DFT results

compound  space group  system  functional  nearest-neighbor distance averaged over all atoms [Å]  slab thickness between the outermost nuclei [Å]  closest atom–atom distance [Å]
silver subfluoride (Ag₂F)  -  (11-20) surface plane, 5.9 Å thick film  r2SCAN meta-GGA  2.426  4.513  2.424
CrSn₂  P6₂22, #180  (0001) surface plane, 12.4 Å thick film  GGA-PBEsol  2.814  10.21  2.732
TaMo  Cmmm  (100) surface, 6.5 Å film  GGA-PBE  2.651  4.716  2.633
TaW2MoN4  P3m1  (11-20) surface, 4.3 Å film  GGA-PBE  2.079  2.783  2.021
zinc-blende CdS  F-43m  (110) surface, 14.5 Å film  GGA-PBE  2.525  12.85  2.477
HfZrN2  P-6m2  (11-20) surface, 9.4 Å film  GGA-PBEsol  2.170  7.857  2.065
Bi₂O₂S  I4/mmm, #139  (100) surface plane, 3.8 Å thick film  GGA-PBEsol  2.251  2.175  2.106
W  Pm-3n  (001) surface, 5.7 Å film  GGA-PBEsol  2.521  4.821  2.411